CoIrRh₂ in Pmm2, No. 25 | RPBE (remark: doubtful: it includes the strain energy of another functional's geometry) | mixing energy relative to Co₃Ir and Rh₃Ir in the Pmm2 structure: -6.917 meV/atom